Simulation summary

[r²SCAN] PrGaO3 (R-3c), (11-20) surface: E_surf = 1.28 J/m²
[r²SCAN] CuInSnS₄ thiospinel (No. 74), (110) facet: E_surf = 0.39 J/m²
[r2SCAN+rVV10] Al₂SiSe (No. 122), (103) facet: E_surf = 1.00 J/m²
[r²SCAN] Sc₂Ni₄Ga₃ (No. 64), (150) facet, non-spin-polarized: E_surf = 1.64 J/m²
[r2SCAN+rVV10] Nd₃AlSe₆ (No. 36), (110) facet: E_surf = 0.65 J/m²
[r²SCAN] Ag₂HgGeTeSe₃ (No. 8), (111) facet: E_surf = 0.26 J/m²
[r²SCAN] Yb₂ZnSe₄ (No. 227), (100) facet: E_surf = 0.48 J/m²
[r²SCAN] NaMo₆Se₈ (No. 148), (101̄1) facet: E_surf = 0.33 J/m²
[r2SCAN+D4] Sb₈Te₃ (No. 166), (011̄8) facet: E_surf = 0.43 J/m²
[r²SCAN] YAlGe (Cmcm), (010) surface: E_surf = 1.33 J/m²
[r²SCAN] Sc₂Ti₂O₇ (No. 12), (111) facet: E_surf = 1.03 J/m²
[r²SCAN] Zr₂BSb (No. 194), (101̄0) facet (remark: perhaps lowered by a distortion): E_surf = 1.44 J/m²
[r2SCAN+rVV10] Ag₂GaAlS₄ (No. 82), (100) facet: E_surf = 0.96 J/m²
[r²SCAN] ErNi₂Ge₂ (No. 139), (001) facet, non-spin-polarized: E_surf = 1.52 J/m²
[r²SCAN] CaPb₃ (No. 221), (111) facet: E_surf = 0.46 J/m²
[r2SCAN+rVV10] Sr₆Nb₂O₁₁ (No. 1), (103̄) facet: E_surf = 1.16 J/m²
[r²SCAN] MgZnPtO₄ (No. 91), (102) facet (remark: may be polar): E_surf = 1.91 J/m²
[r²SCAN] Rh₂ZrSi (No. 62), (111) facet: E_surf = 2.12 J/m²
[r2SCAN+rVV10] In₂Bi (No. 194), (101̄2) facet: E_surf = 0.48 J/m²
[r²SCAN] Ti₂NbBi (No. 131), (100) facet: E_surf = 1.53 J/m²
[r2SCAN+rVV10] Sr2Cu2ZnO2S2 (I4/mmm), (105) surface: E_surf = 0.93 J/m²
[r2SCAN+U] MnAl2O4 spinel (Fd-3m), (331) surface (remark: may be polar): E_surf = 1.93 J/m²
[r²SCAN] Ba5SnI5 (C2/m), (110) surface: E_surf = 0.29 J/m²
[r²SCAN] LaNi2In2 (P4/nmm), (113) surface, no spin: E_surf = 1.08 J/m²